Calculated properties

rhombohedral CGeSi2 (space group #160), uniaxial strain ε = -1.5% along [0001] / PBE / density of states at the Fermi level: 0.210 states/eV per atom / mean Fermi velocity: 6.683 10⁵ m/s / energy relative to the unstrained cell: 1.991 meV/atom / uniaxial stress, positive in tension: -2.607 GPa